Relaxed structures from a DFT study of interstitial N at the Si core of the basal 30° Shockley partial in SiC (P63mc)

They can include metastable forms and reference structures, such as a clean host or a free molecule. Learned potentials proposed many of the starting structures, and made any amorphous part.

The host after the guest has left (448 C and 448 Si atoms), relaxed in r2SCAN:
896
Lattice="19.1785 -20.1684 -0.681 18.2296 20.1684 0.7312 0 0 12.3107" pbc="T T T"
C 20.697 -0.315 0.041
C 25.821 -0.283 0.032
Si 17.148 0.311 0.048
C 15.397 -0.33 0.099
Si 11.868 0.265 0.053
C 17.27 -17.954 0.18
Si 20.833 -17.333 0.188
C 20.886 -15.443 0.245
Si 19.105 -4.73 0.24
C 19.049 -2.836 0.174
C 24.449 -2.82 0.221
Si 15.492 -2.219 0.203
Si 20.817 -2.206 0.155
C 15.554 -15.427 0.28
Si 19.113 -14.808 0.256
C 19.14 -12.913 0.29
C 24.501 -12.93 0.313
Si 15.588 -12.281 0.325
Si 20.925 -12.291 0.291
C 15.594 -10.398 0.328
C 20.931 -10.4 0.305
Si 17.371 -9.769 0.305
Si 22.714 -9.766 0.326
C 17.362 -7.877 0.291
C 22.704 -7.867 0.322
Si 15.583 -7.258 0.304
Si 20.919 -7.247 0.291
C 15.562 -5.373 0.279
C 20.895 -5.357 0.254
Si 13.782 -4.754 0.318
Si 24.473 -4.695 0.295
C 13.742 -2.861 0.282
Si 10.248 -2.317 0.34
Si 26.297 -2.071 0.277
C 13.809 -12.89 0.365
C 10.257 -10.385 0.432
C 26.288 -10.409 0.383
Si 12.037 -9.769 0.379
Si 28.07 -9.771 0.445
C 12.033 -7.888 0.361
Si 10.252 -7.283 0.421
Si 26.283 -7.214 0.391
C 10.248 -5.412 0.425
C 26.279 -5.308 0.366
C 28.066 -7.86 0.466
Si 8.477 -4.784 0.497
Si 29.872 -4.664 0.498
C 8.484 -2.906 0.536
C 29.907 -2.728 0.516
C 27.267 -0.231 0.538
C 31.654 -5.334 0.574
Si 4.994 -2.222 0.647
Si 31.718 -2.158 0.646
Si 8.664 0.247 0.592
C 3.215 -2.845 0.659
C 5.069 -0.328 0.745
C 31.832 -0.257 0.791
Si 3.32 0.311 0.771
Si 35.412 0.325 0.816
Si 30.127 0.526 0.922
C 3.422 2.201 0.868
Si 7.049 2.785 0.936
C 8.846 2.113 0.99
Si 33.744 2.853 0.95
C 7.09 4.682 0.994
Si 5.303 5.336 0.962
Si 7.112 7.857 1.039
C 30.259 2.372 1.074
Si 28.506 3.004 1.139
Si 10.699 5.295 1.123
Si 32.024 5.392 1.069
C 10.691 7.209 1.122
C 28.496 4.854 1.174
Si 26.714 5.425 1.249
C 26.709 7.302 1.239
Si 12.473 7.852 1.205
Si 28.488 7.913 1.179
C 12.463 9.753 1.211
Si 24.926 10.4 1.232
C 24.927 12.281 1.226
Si 12.462 12.932 1.235
C 24.997 2.246 1.337
C 12.499 4.683 1.262
C 23.186 4.752 1.337
Si 16.079 5.349 1.334
C 16.054 7.246 1.286
C 21.386 7.264 1.317
Si 17.829 7.876 1.308
Si 23.157 7.894 1.291
C 17.817 9.766 1.293
C 23.15 9.775 1.27
Si 14.245 10.393 1.257
Si 19.595 10.399 1.294
C 14.246 12.297 1.273
C 19.6 12.293 1.298
Si 17.823 12.916 1.303
Si 23.156 12.909 1.271
C 17.847 14.806 1.33
C 23.17 14.792 1.299
Si 16.074 15.441 1.323
Si 21.406 15.431 1.332
C 14.342 2.189 1.432
Si 12.525 2.785 1.36
Si 17.92 2.836 1.443
Si 23.227 2.866 1.392
C 17.868 4.726 1.369
Si 21.408 5.372 1.355
C 16.122 17.338 1.378
Si 17.913 17.964 1.402
Si 24.984 0.352 1.52
C 19.708 2.214 1.45
C 17.993 19.86 1.481
C 18.059 -0.323 1.597
C 23.284 -0.31 1.597
Si 14.454 0.298 1.611
Si 19.806 0.318 1.566
C 19.929 -17.96 1.712
Si 18.166 -17.327 1.73
C 16.393 -2.846 1.743
C 21.722 -2.831 1.717
Si 18.15 -2.212 1.702
Si 23.501 -2.203 1.707
C 12.663 -0.351 1.701
C 18.215 -15.438 1.789
Si 16.449 -14.8 1.822
Si 21.792 -14.817 1.794
C 21.818 -12.918 1.828
Si 18.253 -12.288 1.835
C 18.26 -10.4 1.843
Si 20.04 -9.768 1.842
C 20.03 -7.873 1.831
Si 18.249 -7.252 1.823
C 18.225 -5.365 1.791
C 23.577 -5.349 1.832
Si 16.441 -4.738 1.801
Si 21.781 -4.725 1.788
Si 12.828 -2.233 1.814
C 16.472 -12.908 1.855
Si 12.928 -12.266 1.919
Si 23.606 -12.297 1.85
C 12.929 -10.391 1.91
C 23.609 -10.401 1.87
Si 14.704 -9.766 1.87
Si 25.393 -9.766 1.913
C 14.695 -7.877 1.852
C 25.386 -7.857 1.92
Si 12.913 -7.263 1.888
Si 23.596 -7.238 1.867
C 12.893 -5.377 1.873
Si 11.112 -4.756 1.947
Si 27.179 -4.677 1.924
C 27.195 -2.787 1.875
Si 9.364 -9.771 1.979
C 9.361 -7.896 1.966
Si 7.587 -7.275 2.025
Si 28.965 -7.221 2.017
C 7.595 -5.4 2.046
C 28.974 -5.313 2.022
C 11.066 -2.831 1.954
Si 5.835 -4.75 2.104
Si 32.568 -4.71 2.132
Si 7.662 -2.259 2.117
Si 29.016 -2.123 2.069
C 5.872 -2.856 2.16
C 32.613 -2.807 2.184
Si 2.341 -2.209 2.208
Si 34.417 -2.196 2.239
C 7.823 -0.368 2.195
C 2.412 -0.314 2.286
C 34.506 -0.299 2.339
Si 0.659 0.319 2.304
Si 6.022 0.286 2.275
Si 27.566 0.431 2.255
C 29.259 -0.251 2.409
Si 32.751 0.348 2.367
C 6.123 2.173 2.442
Si 4.342 2.818 2.425
C 32.859 2.236 2.492
C 4.393 4.711 2.485
Si 9.781 2.725 2.621
Si 31.131 2.926 2.586
C 9.792 4.643 2.626
C 31.143 4.796 2.632
Si 8.001 5.307 2.558
C 8.008 7.218 2.583
C 27.613 2.298 2.653
Si 29.378 5.434 2.699
C 29.379 7.307 2.712
Si 9.793 7.847 2.65
C 9.787 9.752 2.674
Si 11.568 10.392 2.739
Si 25.862 2.906 2.828
C 25.834 4.783 2.808
Si 13.397 5.328 2.803
C 13.376 7.23 2.76
C 24.047 7.279 2.83
Si 15.154 7.867 2.811
Si 25.819 7.904 2.784
C 15.142 9.761 2.803
C 20.486 9.77 2.832
C 25.815 9.778 2.764
Si 16.923 10.396 2.827
Si 22.262 10.401 2.813
C 11.567 12.301 2.76
C 16.927 12.294 2.837
C 22.265 12.29 2.812
Si 15.146 12.92 2.821
Si 20.492 12.915 2.837
C 15.167 14.814 2.845
C 11.607 2.135 2.902
C 15.193 4.713 2.874
C 20.531 4.735 2.907
Si 18.748 5.361 2.9
Si 24.06 5.393 2.857
C 18.723 7.255 2.855
Si 20.495 7.884 2.852
C 20.512 14.802 2.865
Si 18.743 15.436 2.878
C 18.787 17.331 2.932
C 17.04 2.206 2.991
C 22.36 2.227 2.959
Si 15.241 2.824 2.961
Si 20.579 2.847 2.974
C 15.405 -0.334 3.145
C 20.691 -0.315 3.138
C 26.028 -0.271 3.081
Si 17.151 0.31 3.108
Si 22.431 0.332 3.105
Si 20.814 -2.205 3.236
C 17.273 -17.955 3.262
Si 20.835 -17.334 3.264
C 20.888 -15.444 3.322
Si 19.115 -14.809 3.333
C 20.893 -5.357 3.335
Si 19.104 -4.73 3.32
C 13.742 -2.866 3.34
C 19.048 -2.836 3.256
C 24.434 -2.808 3.29
Si 15.492 -2.222 3.269
Si 26.221 -2.158 3.309
Si 11.792 0.255 3.301
C 15.558 -15.427 3.363
C 13.813 -12.887 3.45
C 19.141 -12.914 3.368
C 24.499 -12.927 3.391
Si 15.59 -12.279 3.404
Si 20.926 -12.291 3.369
C 15.595 -10.397 3.403
C 20.931 -10.401 3.383
Si 17.371 -9.769 3.383
Si 22.713 -9.768 3.404
C 12.032 -7.889 3.438
C 17.362 -7.877 3.367
C 22.703 -7.869 3.402
Si 15.583 -7.259 3.382
Si 20.918 -7.247 3.37
C 15.562 -5.374 3.354
C 26.272 -5.328 3.448
Si 13.783 -4.756 3.39
Si 24.471 -4.708 3.367
C 10.256 -10.387 3.51
C 26.288 -10.409 3.461
Si 12.036 -9.77 3.456
Si 28.071 -9.772 3.521
C 28.066 -7.86 3.54
Si 10.252 -7.284 3.489
Si 26.279 -7.227 3.472
C 10.246 -5.414 3.495
Si 8.474 -4.79 3.586
Si 29.884 -4.695 3.589
C 8.472 -2.917 3.647
C 29.925 -2.793 3.627
Si 10.227 -2.316 3.601
C 31.665 -5.344 3.652
C 3.215 -2.844 3.73
Si 4.995 -2.222 3.716
Si 31.736 -2.184 3.735
C 5.078 -0.328 3.788
Si 3.324 0.311 3.828
Si 8.592 0.262 3.841
C 31.861 -0.287 3.896
Si 35.411 0.324 3.898
Si 30.128 0.377 3.931
C 3.425 2.2 3.943
Si 7.035 2.801 4.021
Si 33.749 2.853 4.035
Si 5.299 5.34 4.04
C 8.811 2.137 4.086
C 30.222 2.257 4.1
C 7.082 4.692 4.074
Si 7.111 7.856 4.117
C 10.217 -0.507 4.163
Si 28.487 2.906 4.177
C 28.482 4.782 4.238
Si 10.7 5.295 4.197
Si 32.031 5.399 4.157
C 10.691 7.209 4.198
C 12.504 4.687 4.333
Si 26.713 5.41 4.324
C 26.712 7.291 4.317
Si 12.473 7.851 4.281
Si 28.487 7.91 4.256
C 12.464 9.752 4.288
C 23.15 9.775 4.347
Si 14.247 10.391 4.335
Si 24.926 10.4 4.309
C 24.927 12.282 4.302
Si 12.468 12.926 4.312
Si 23.156 12.909 4.346
C 25.006 2.26 4.415
Si 12.538 2.795 4.431
C 17.867 4.725 4.447
C 23.187 4.752 4.415
Si 16.078 5.348 4.412
Si 21.407 5.373 4.433
C 16.053 7.245 4.363
C 21.387 7.264 4.394
Si 17.828 7.876 4.386
Si 23.156 7.895 4.369
C 17.817 9.766 4.37
Si 19.595 10.399 4.371
C 14.249 12.293 4.351
C 19.6 12.293 4.376
Si 17.823 12.916 4.381
C 17.846 14.806 4.407
C 23.171 14.792 4.372
Si 16.072 15.441 4.4
Si 21.406 15.431 4.407
C 14.358 2.191 4.505
C 19.706 2.215 4.53
Si 17.917 2.835 4.522
Si 23.225 2.866 4.471
C 16.121 17.338 4.454
Si 17.913 17.964 4.48
Si 25.113 0.376 4.561
C 17.992 19.859 4.561
C 18.041 -0.32 4.68
C 23.381 -0.297 4.657
Si 14.537 0.297 4.674
Si 19.796 0.319 4.65
C 19.933 -17.961 4.79
Si 18.17 -17.329 4.809
C 16.382 -2.842 4.822
C 21.734 -2.823 4.794
Si 18.143 -2.21 4.781
Si 23.509 -2.19 4.792
C 12.847 -0.366 4.759
C 18.218 -15.439 4.868
Si 16.452 -14.801 4.901
Si 21.789 -14.813 4.873
C 16.474 -12.909 4.934
C 21.817 -12.917 4.906
Si 18.254 -12.288 4.913
Si 23.606 -12.298 4.929
C 18.26 -10.4 4.92
C 23.608 -10.403 4.949
Si 14.707 -9.774 4.948
Si 20.039 -9.768 4.92
C 14.704 -7.891 4.93
C 20.029 -7.873 4.91
Si 18.246 -7.251 4.902
Si 23.596 -7.238 4.944
C 12.927 -5.416 4.95
C 18.221 -5.363 4.87
C 23.578 -5.342 4.909
Si 16.436 -4.736 4.88
Si 21.782 -4.721 4.866
C 27.187 -2.745 4.919
Si 12.873 -2.26 4.888
Si 12.924 -12.271 4.996
C 12.926 -10.394 4.989
Si 25.392 -9.769 4.992
C 9.363 -7.888 5.043
C 25.384 -7.862 5
Si 12.93 -7.283 4.965
Si 11.153 -4.836 5.022
Si 27.179 -4.679 4.984
C 11.166 -3.007 5.024
Si 9.364 -9.767 5.056
Si 7.586 -7.276 5.103
Si 28.962 -7.232 5.096
C 7.587 -5.404 5.126
C 28.969 -5.326 5.102
Si 5.825 -4.756 5.182
Si 32.574 -4.723 5.213
C 5.84 -2.87 5.24
Si 7.599 -2.251 5.199
Si 29.017 -2.182 5.159
C 32.624 -2.824 5.27
Si 2.349 -2.21 5.285
Si 34.424 -2.201 5.321
C 7.612 -0.358 5.295
C 2.432 -0.314 5.362
C 29.17 -0.276 5.419
C 34.513 -0.305 5.423
Si 0.669 0.317 5.382
Si 5.925 0.302 5.365
Si 32.761 0.333 5.447
C 6.099 2.187 5.523
Si 4.332 2.83 5.506
C 32.848 2.222 5.564
Si 31.103 2.873 5.638
C 4.387 4.718 5.563
Si 8.002 5.307 5.635
Si 9.799 2.739 5.689
C 9.797 4.65 5.702
C 31.13 4.757 5.692
C 8.008 7.218 5.661
Si 9.793 7.845 5.728
Si 27.618 0.528 5.805
C 27.601 2.326 5.776
Si 29.37 5.406 5.763
C 13.375 7.227 5.838
C 29.376 7.287 5.779
C 9.787 9.75 5.751
C 25.816 9.779 5.84
Si 11.568 10.39 5.816
C 11.567 12.298 5.837
C 10.242 -0.515 5.903
Si 25.832 2.923 5.927
C 25.831 4.788 5.89
Si 13.395 5.325 5.883
Si 24.055 5.397 5.937
C 18.723 7.255 5.932
C 24.047 7.281 5.907
Si 15.154 7.865 5.889
Si 20.495 7.884 5.93
Si 25.82 7.904 5.86
C 15.143 9.758 5.881
C 20.486 9.77 5.909
Si 16.924 10.394 5.905
Si 22.262 10.402 5.89
C 16.929 12.291 5.915
C 22.266 12.292 5.889
Si 15.149 12.916 5.899
Si 20.493 12.915 5.914
C 15.172 14.809 5.924
C 20.514 14.802 5.942
C 11.638 2.154 5.961
C 22.367 2.229 6.035
Si 15.237 2.823 6.041
C 15.191 4.712 5.955
C 20.533 4.735 5.985
Si 18.749 5.36 5.977
Si 18.745 15.436 5.955
C 18.792 17.331 6.009
C 17.037 2.206 6.073
Si 20.582 2.846 6.052
C 20.719 -0.311 6.202
C 26.056 -0.271 6.187
Si 11.867 0.265 6.209
Si 17.146 0.311 6.207
Si 22.472 0.335 6.171
C 17.27 -17.957 6.336
Si 20.834 -17.334 6.344
C 19.053 -2.833 6.33
Si 20.821 -2.201 6.313
C 15.395 -0.329 6.256
C 15.555 -15.433 6.437
C 20.888 -15.444 6.401
Si 19.116 -14.808 6.412
C 19.142 -12.913 6.446
Si 20.926 -12.291 6.447
C 17.361 -7.878 6.446
Si 20.918 -7.245 6.447
C 15.562 -5.373 6.435
C 20.895 -5.354 6.411
Si 19.105 -4.728 6.397
Si 24.473 -4.703 6.446
C 13.741 -2.861 6.438
C 24.443 -2.798 6.367
Si 15.492 -2.218 6.36
Si 26.232 -2.169 6.404
C 13.808 -12.902 6.521
C 24.501 -12.931 6.469
Si 15.587 -12.284 6.481
C 15.593 -10.401 6.483
C 20.932 -10.4 6.461
C 26.287 -10.411 6.539
Si 12.036 -9.769 6.534
Si 17.37 -9.77 6.461
Si 22.714 -9.766 6.482
C 12.032 -7.888 6.516
C 22.704 -7.866 6.48
Si 15.582 -7.258 6.46
Si 26.281 -7.225 6.546
C 26.275 -5.315 6.518
Si 13.781 -4.754 6.473
Si 10.248 -2.317 6.495
C 10.257 -10.387 6.583
Si 28.069 -9.776 6.599
C 28.063 -7.867 6.617
Si 10.251 -7.282 6.576
C 10.247 -5.411 6.58
C 31.666 -5.353 6.73
Si 8.477 -4.784 6.652
Si 29.883 -4.712 6.669
C 8.484 -2.906 6.691
C 29.921 -2.808 6.7
Si 8.664 0.247 6.747
C 3.215 -2.845 6.814
Si 4.994 -2.222 6.802
Si 31.736 -2.201 6.811
C 5.069 -0.329 6.9
Si 3.32 0.311 6.926
C 31.838 -0.3 6.959
Si 35.414 0.321 6.975
Si 30.104 0.362 7.035
C 3.423 2.201 7.024
C 8.846 2.113 7.145
Si 7.049 2.785 7.092
Si 33.742 2.846 7.108
C 7.09 4.682 7.15
Si 5.303 5.335 7.118
C 30.206 2.242 7.174
Si 32.021 5.376 7.226
Si 7.111 7.855 7.195
Si 28.486 2.932 7.317
C 28.485 4.798 7.318
Si 10.699 5.295 7.278
C 10.69 7.209 7.277
Si 28.489 7.91 7.326
C 12.499 4.683 7.417
Si 26.713 5.419 7.408
C 16.054 7.245 7.441
C 26.712 7.296 7.394
Si 12.473 7.851 7.36
Si 23.155 7.896 7.447
C 12.464 9.751 7.366
C 17.818 9.765 7.447
C 23.15 9.776 7.425
Si 14.247 10.388 7.413
Si 19.596 10.399 7.449
Si 24.926 10.4 7.386
C 14.251 12.29 7.428
C 24.927 12.281 7.38
Si 12.468 12.919 7.39
Si 23.156 12.908 7.426
C 25.005 2.263 7.501
Si 12.525 2.785 7.515
C 17.869 4.726 7.524
C 23.187 4.753 7.494
Si 16.08 5.349 7.489
Si 21.407 5.373 7.512
C 21.386 7.265 7.472
Si 17.829 7.876 7.463
C 19.601 12.292 7.453
Si 17.825 12.914 7.458
C 17.849 14.804 7.484
C 23.17 14.791 7.454
Si 16.077 15.437 7.478
Si 21.406 15.431 7.487
C 16.129 17.333 7.531
C 14.341 2.19 7.588
C 19.711 2.215 7.606
Si 17.921 2.837 7.598
Si 23.224 2.867 7.556
Si 17.917 17.963 7.557
C 17.995 19.858 7.638
C 23.388 -0.292 7.732
Si 19.814 0.32 7.72
Si 25.126 0.382 7.695
C 18.064 -0.321 7.75
Si 14.452 0.299 7.767
C 19.929 -17.96 7.868
Si 18.167 -17.328 7.885
C 18.216 -15.439 7.944
Si 21.793 -14.817 7.95
C 18.225 -5.363 7.946
Si 21.784 -4.718 7.944
C 16.395 -2.845 7.898
C 21.736 -2.82 7.87
Si 18.153 -2.21 7.858
Si 23.511 -2.183 7.878
C 12.662 -0.351 7.857
Si 16.449 -14.802 7.975
C 16.473 -12.91 8.009
C 21.819 -12.918 7.983
Si 18.254 -12.288 7.99
Si 23.607 -12.297 8.006
C 18.26 -10.4 7.998
C 23.609 -10.401 8.026
Si 14.704 -9.766 8.025
Si 20.039 -9.768 7.997
C 14.694 -7.877 8.007
C 20.03 -7.872 7.987
Si 12.913 -7.262 8.043
Si 18.248 -7.251 7.979
Si 23.597 -7.234 8.022
C 12.893 -5.377 8.028
C 23.581 -5.338 7.986
Si 16.442 -4.737 7.957
C 27.183 -2.749 7.998
Si 12.827 -2.233 7.969
Si 12.928 -12.265 8.067
C 12.929 -10.39 8.064
Si 9.364 -9.772 8.132
Si 25.393 -9.766 8.07
C 9.361 -7.896 8.12
C 25.386 -7.855 8.077
Si 11.112 -4.756 8.103
Si 27.178 -4.678 8.067
C 11.065 -2.831 8.11
Si 7.587 -7.275 8.179
Si 28.959 -7.239 8.172
C 7.595 -5.4 8.201
C 28.964 -5.342 8.174
Si 29.016 -2.189 8.234
Si 5.835 -4.75 8.259
Si 32.578 -4.732 8.291
C 5.872 -2.857 8.316
C 32.636 -2.835 8.339
Si 7.662 -2.259 8.272
Si 2.342 -2.21 8.363
Si 34.428 -2.205 8.395
C 7.824 -0.368 8.351
C 2.413 -0.315 8.442
Si 6.022 0.286 8.43
C 29.152 -0.299 8.486
C 34.506 -0.308 8.495
Si 0.66 0.318 8.46
Si 32.745 0.325 8.526
C 6.123 2.172 8.598
C 32.847 2.214 8.638
Si 4.342 2.818 8.581
C 4.394 4.71 8.64
Si 31.099 2.846 8.725
Si 8.001 5.306 8.714
C 8.008 7.217 8.739
Si 9.781 2.725 8.777
C 9.792 4.643 8.781
C 31.127 4.746 8.768
Si 29.381 5.435 8.833
Si 9.792 7.846 8.806
C 9.786 9.75 8.83
C 27.61 2.367 8.87
C 13.376 7.229 8.915
C 29.382 7.307 8.85
Si 25.819 7.905 8.939
C 25.816 9.778 8.917
Si 11.568 10.388 8.895
C 11.567 12.294 8.915
Si 25.848 2.933 9.007
C 15.193 4.713 9.029
C 25.832 4.801 8.968
Si 13.397 5.328 8.958
Si 24.056 5.401 9.017
C 18.723 7.255 9.011
C 24.045 7.284 8.985
Si 15.155 7.865 8.967
Si 20.495 7.885 9.008
C 15.144 9.757 8.959
C 20.486 9.77 8.987
Si 16.925 10.393 8.983
Si 22.262 10.402 8.968
C 16.931 12.29 8.992
C 22.266 12.29 8.967
Si 15.151 12.912 8.977
Si 20.493 12.914 8.993
C 15.176 14.804 9.001
C 20.513 14.801 9.02
Si 18.744 15.435 9.034
C 11.607 2.135 9.057
C 17.04 2.206 9.145
C 22.364 2.229 9.115
Si 15.241 2.824 9.115
Si 20.582 2.846 9.13
C 20.532 4.736 9.064
Si 18.749 5.36 9.056
C 18.789 17.329 9.088
C 15.405 -0.334 9.299
C 20.713 -0.312 9.277
C 26.034 -0.252 9.261
Si 17.151 0.31 9.261
Si 22.465 0.332 9.25
Si 27.696 0.558 9.278
C 17.268 -17.956 9.412
Si 20.835 -17.334 9.42
C 19.054 -2.833 9.41
C 24.44 -2.794 9.446
Si 15.492 -2.222 9.424
Si 20.823 -2.201 9.393
C 15.554 -15.429 9.511
C 20.887 -15.444 9.478
Si 19.114 -14.808 9.488
C 19.141 -12.913 9.523
C 24.499 -12.927 9.546
Si 20.926 -12.291 9.524
C 20.932 -10.4 9.538
Si 17.371 -9.769 9.537
C 17.362 -7.877 9.522
Si 15.583 -7.258 9.537
Si 20.919 -7.245 9.525
C 15.563 -5.373 9.509
C 20.896 -5.354 9.489
Si 13.783 -4.756 9.545
Si 19.106 -4.728 9.475
Si 24.475 -4.696 9.527
C 13.742 -2.865 9.494
Si 26.222 -2.139 9.487
Si 11.792 0.255 9.457
C 13.808 -12.894 9.594
Si 15.587 -12.282 9.555
C 15.594 -10.399 9.557
C 26.287 -10.409 9.617
Si 12.038 -9.768 9.61
Si 22.714 -9.766 9.559
C 12.033 -7.888 9.593
C 22.704 -7.867 9.556
Si 10.252 -7.284 9.644
Si 26.283 -7.218 9.627
C 26.277 -5.309 9.599
C 10.258 -10.385 9.662
Si 28.069 -9.773 9.679
C 28.065 -7.862 9.699
C 10.246 -5.414 9.65
Si 8.474 -4.79 9.741
Si 29.891 -4.731 9.733
C 29.95 -2.867 9.733
C 31.675 -5.365 9.808
C 8.472 -2.917 9.802
Si 10.227 -2.316 9.756
C 3.215 -2.845 9.886
Si 4.995 -2.222 9.871
Si 31.747 -2.22 9.879
C 5.078 -0.328 9.944
C 31.851 -0.321 10.047
Si 3.324 0.311 9.983
Si 8.592 0.261 9.997
Si 30.056 0.192 10.135
Si 35.41 0.321 10.051
C 3.425 2.2 10.098
C 8.811 2.137 10.242
Si 7.035 2.801 10.177
Si 33.742 2.85 10.181
C 7.082 4.692 10.229
Si 5.299 5.34 10.196
C 10.217 -0.506 10.319
C 30.212 2.211 10.264
Si 32.022 5.386 10.296
Si 7.111 7.856 10.273
Si 28.513 3.018 10.366
C 28.507 4.863 10.383
Si 10.701 5.295 10.352
C 10.691 7.209 10.354
Si 12.473 7.851 10.438
Si 28.49 7.912 10.406
C 12.464 9.751 10.445
C 12.504 4.687 10.488
Si 26.717 5.425 10.488
C 16.053 7.245 10.519
C 26.711 7.302 10.473
Si 17.828 7.875 10.541
Si 23.156 7.896 10.526
C 17.817 9.765 10.526
C 23.15 9.776 10.503
Si 14.249 10.387 10.491
Si 19.596 10.399 10.527
Si 24.926 10.401 10.464
C 14.253 12.285 10.506
C 19.601 12.292 10.531
C 24.928 12.283 10.457
Si 12.473 12.915 10.469
Si 17.824 12.914 10.537
Si 23.156 12.909 10.501
C 23.171 14.792 10.527
C 25.003 2.274 10.564
Si 12.538 2.795 10.587
Si 23.231 2.871 10.631
C 17.867 4.725 10.602
C 23.185 4.757 10.572
Si 16.078 5.348 10.568
Si 21.408 5.375 10.59
C 21.386 7.266 10.55
C 17.848 14.805 10.563
Si 16.075 15.437 10.557
Si 21.406 15.431 10.563
C 16.124 17.334 10.612
Si 17.915 17.963 10.636
C 14.359 2.191 10.66
C 19.706 2.214 10.683
Si 17.917 2.834 10.676
C 17.992 19.859 10.716
C 18.043 -0.321 10.827
C 23.358 -0.293 10.808
Si 14.538 0.297 10.829
Si 19.8 0.318 10.795
Si 25.093 0.386 10.768
C 19.931 -17.961 10.944
C 21.738 -2.822 10.949
Si 18.145 -2.21 10.934
C 12.848 -0.366 10.914
Si 18.167 -17.328 10.961
C 18.215 -15.438 11.021
Si 21.789 -14.813 11.028
C 18.222 -5.363 11.023
Si 16.437 -4.736 11.034
Si 21.787 -4.718 11.022
C 16.383 -2.842 10.976
Si 12.873 -2.26 11.043
Si 23.523 -2.186 10.97
Si 16.448 -14.8 11.052
C 16.471 -12.908 11.087
C 21.817 -12.916 11.061
Si 12.928 -12.263 11.147
Si 18.253 -12.288 11.067
Si 23.606 -12.297 11.084
C 12.93 -10.388 11.141
C 18.259 -10.4 11.075
C 23.609 -10.401 11.104
Si 14.709 -9.771 11.103
Si 20.039 -9.768 11.074
Si 25.393 -9.765 11.147
C 14.706 -7.889 11.085
C 20.029 -7.873 11.064
Si 12.93 -7.283 11.121
Si 18.247 -7.251 11.056
Si 23.597 -7.234 11.098
C 12.927 -5.416 11.105
C 23.581 -5.343 11.062
Si 27.181 -4.646 11.144
C 27.193 -2.713 11.056
Si 9.366 -9.767 11.211
C 9.364 -7.888 11.199
C 25.386 -7.855 11.154
Si 11.153 -4.836 11.177
C 11.166 -3.007 11.179
Si 29.04 -2.103 11.2
Si 7.586 -7.277 11.259
Si 28.96 -7.224 11.255
C 7.587 -5.405 11.282
C 28.966 -5.319 11.255
Si 5.825 -4.756 11.338
Si 32.573 -4.723 11.372
C 5.84 -2.87 11.395
C 32.622 -2.825 11.429
Si 7.599 -2.251 11.354
Si 2.349 -2.209 11.441
Si 34.419 -2.2 11.474
C 7.612 -0.358 11.451
C 2.431 -0.314 11.517
Si 0.668 0.317 11.537
Si 5.925 0.302 11.521
C 34.508 -0.303 11.574
Si 32.753 0.341 11.591
Si 28.298 0.648 11.7
C 6.099 2.187 11.678
C 32.852 2.23 11.712
Si 4.331 2.83 11.661
C 4.387 4.718 11.718
Si 9.8 2.739 11.844
Si 31.11 2.888 11.789
C 31.133 4.774 11.839
Si 8.003 5.307 11.79
C 8.008 7.218 11.817
C 27.686 2.432 11.907
C 9.797 4.65 11.858
Si 29.381 5.444 11.923
C 29.381 7.314 11.938
Si 9.793 7.846 11.884
C 9.787 9.751 11.908
C 25.84 4.779 12.047
Si 13.395 5.325 12.039
C 13.375 7.227 11.994
Si 15.154 7.865 12.046
Si 25.819 7.909 12.017
C 15.143 9.758 12.038
C 25.816 9.783 11.996
Si 11.567 10.392 11.973
Si 22.262 10.402 12.046
C 11.566 12.299 11.994
C 22.267 12.292 12.045
C 10.243 -0.515 12.058
C 11.638 2.154 12.117
Si 25.893 2.884 12.07
C 15.191 4.712 12.11
C 20.53 4.736 12.14
Si 18.748 5.361 12.133
Si 24.066 5.391 12.092
C 18.723 7.255 12.088
C 24.048 7.28 12.063
Si 20.495 7.885 12.086
C 20.486 9.771 12.066
Si 16.924 10.394 12.061
C 16.928 12.291 12.071
Si 15.148 12.916 12.054
Si 20.493 12.915 12.07
C 15.172 14.808 12.08
C 20.514 14.802 12.098
Si 18.745 15.437 12.112
C 17.038 2.206 12.228
C 22.359 2.229 12.189
Si 15.237 2.822 12.196
Si 20.58 2.846 12.206
C 18.792 17.332 12.166
Si 22.441 0.332 12.318
